formula, symmetry, case, theory, remark, result
PdNiSn intermetallic, P2_1/m, -, HSE06, -, DOS within ~0.2 eV of EF 0.297 states/eV per atom
PbS2, Pnnm, "(001) surface, 10.9 Å film", GW (G0W0@r2SCAN), -, computed E_gap 1.12 eV
indium aluminum antimonide In2AlSb3, Cmc2_1, "(010) face, 9.1 Å thick layer", PBEsol, -, work function 4.35 eV
Mo2V2S3Se5, P3m1, "Bi substituting for V (next to 6 Se), 1 in 6", LDA, -, DOS within ~0.4 eV of EF 0.398 states/eV per atom; degree of spin polarisation around EF -6.12 %; total spin moment ms of the cell 1.552 Bohr magnetons; largest local magnetic moment (spin contribution) 0.554 Bohr magnetons
niobium tungsten ruthenium oxide Nb2WRuO8, Cmmm, -, PET-OMat-S (machine-learned potential), -, modulus of rigidity (Hill average) 68.64 GPa; Young's modulus (Voigt–Reuss–Hill average) 187.1 GPa; Voigt-Reuss-Hill Poisson ratio ν_VRH 0.363; polycrystalline longitudinal elastic wave velocity vl 6.767 km s⁻¹; S-wave velocity of the polycrystalline material 3.139 km s⁻¹; θD from the mean sound velocity 461.1 K
Ag2HgOSeSiTe2, Cm, -, r²SCAN, -, electron band mass 0.15 m_0
red lead (Pb3O4), -, "Cr-on-Pb substitution (6-fold site), 1 of 12 replaced", HSE06, doubtful: it includes the strain energy of another functional's geometry, substitutional energy -2.66 eV
Mo2WPt12, I4/m, -, EAM (force field), -, modulus of rigidity (Hill average) 44.98 GPa; Young's modulus (Voigt–Reuss–Hill average) 126.8 GPa; elastic tensor component C11 285.2 GPa; elastic tensor component C12 205.5 GPa; elastic tensor component C13 215.2 GPa; elastic tensor component C33 267.2 GPa
F2H2Sn, P2_1, "free-standing 2D crystal, 2 layers thick", LDA, -, IP 6.21 eV
CrRu2 intermetallic, P6_3/mmc, "(10-10) face, 7.1 Å thick layer", r²SCAN, doubtful: it includes the strain energy of another functional's geometry, surface energy 2.47 J m⁻²
Br4STl6, P4/mnc, "neutral S vacancy, 44 atoms per supercell, pure elements as reference", r2SCAN+SOC, doubtful: it includes the strain energy of another functional's geometry, formation enthalpy 2.60 eV
PdAuCu2Sn2 intermetallic, Imma, -, LAK, doubtful: it includes the strain energy of another functional's geometry, ΔHf -0.02 eV atom⁻¹